First-principles data

Mn2Cu2AsSb (P4mm, no. 99) was studied in MACE-MPA-0 (machine-learned potential) (remark: not the ground state), where its volume equals 16.1 Å³ per atom.
Within PBEsol, ZrRu2SrO6 (R32, no. 155) (at the lattice parameters of SrFe2ZrO6) is found to have a mean distance to the nearest neighbour of 1.990 Å and a mean distance from the Ru site to its 6 nearest neighbours of 1.962 Å.
Within r2SCAN, Zr2SeTe3 (P3m1) (on the lattice of Mo2SeTe3) is found to have a calculated band gap of 0.00 eV.
Within HSE06, zincblende SiSn is found to have a calculated smallest direct gap of 1.082 eV.
MoMgPb2O6 (I4/m, no. 87) (biaxial ε∥ = -2%, (001) plane) was studied in PET-OMat-S (machine-learned potential), where its energy relative to the unstrained cell equals 5.779 meV/atom and its mean in-plane stress, positive in tension equals -3.638 GPa.
GaBiSe2Te (P3m1, no. 156) (at p = 1 GPa) was studied in r2SCAN+D3(BJ), where its density of states within about 0.4 eV of the Fermi level equals 0.178 states/eV per atom.
Within r2SCAN, Fe8VSr4O17 (C2, no. 5) is found to have a net magnetic moment of 0.57 μB per atom.
SrPbGe2O6 (P4/mmm) (+2.25% uniaxial strain along [001], other dimensions held) was studied in PBEsol, where its mean distance to the nearest neighbour equals 2.077 Å, its shortest distance from Sr to its first shell of neighbours equals 2.701 Å and its longest distance from Sr to its first shell of neighbours equals 2.713 Å.
Within PET-OMAD-S (machine-learned potential), Ca2Pb3Sn3 (P-4m2) (-1.5% biaxial strain in the (001) plane) is found to have an energy relative to the unstrained cell of 1.786 meV/atom and a mean in-plane stress, positive in tension of -0.754 GPa.
Within PET-OMat-S+D3(BJ) (machine-learned potential), Al2SeS (P-6m2, no. 187) is found to have a lowest optical phonon at the zone centre (negative if imaginary) of 27.39 cm⁻¹.
SrTiO3 (P4mm) (-0.8% biaxial strain in the (001) plane) was studied in PBEsol, where its strain normal to the (001) plane equals 0.799 %.
Sn5S4Se (Immm) (+2% biaxial strain in the (001) plane) was studied in LDA, where its volume equals 24.2 Å³ per atom.